## Mn2PtGe (space group P4/mmm), uniaxial strain ε = -1.2% along [100]
r²SCAN results
remark: without LO-TO splitting
top zone-centre optical mode: 251 cm-1

## BaTiF6 (barium hexafluorotitanate) (space group R-3m), uniaxial strain ε = +1.2% along [11-20]
r²SCAN results
remark: without LO-TO splitting
top zone-centre optical mode: 616 cm-1